DFT (r2SCAN) run on GePdPt7Si7 in Pm, uniaxial strain ∥ [001]: +0.75% finished: length of lattice vector a = 5.616 angstrom, cell parameter along the b axis = 7.201 angstrom, c-axis length = 6.039 angstrom, density = 11.84 g/cc, ⟨dNN⟩ = 2.426 angstrom, shortest Si nearest-neighbour distance = 2.406 angstrom
PBE+U run on Cu2FeInF7 in Imma finished: volume per atom = 14.2 Å^3/atom
GW (G₀W₀@PBEsol) run on LiNbO2 in P63/mmc, +1% biaxial strain in the (0001) plane finished: computed smallest direct gap = 2.352 eV
PET-OMAD-S (machine-learned potential) run on LaScGaN3 in I4mm finished: E_f = -0.99 eV atom⁻¹
DFT (PBEsol) run on CO4Si in I41md, uniaxial strain ∥ [110]: -1.2% finished: hole effective mass (harmonic mean over directions) = 1.997 m_0, elastic strain energy = 0.440 meV per atom, uniaxial normal stress (compression negative) = -1.064 GPa
DFT (r2SCAN) run on C4HfNb2Ti in C2/m finished: length of lattice vector a = 10.53 angstrom, cell parameter along the b axis = 3.170 angstrom, c-axis length = 5.490 angstrom, density = 8.468 g/cc, ⟨dNN⟩ = 2.215 angstrom, lattice angle β of the conventional cell = 100.0 deg
DFT (PBEsol) run on perovskite FeO3Sr (remark: doubtful: the k-mesh, or the interpolation on it, may be too coarse) finished: maximum spin magnetic moment on a single atom = 2.780 μB; vs expt.: ordered moment = 2.7 μB (cubic perovskite, for Fe, spiral order, near-stoichiometric oxygen)
DFT (PBEsol) run on NPr in Fm-3m, biaxially strained by +0.5% in the (001) plane finished: density = 8.299 g/cc, ⟨dNN⟩ = 2.480 angstrom, shortest Pr nearest-neighbour distance = 2.480 angstrom, distance from praseodymium to the furthest atom in its first coordination sphere = 2.500 angstrom, out-of-plane strain ε⊥ for the (001) orientation = -0.323 %; vs expt.: unstrained NPr (Fm-3m): density = 7.49 g/cm³ (X-ray density)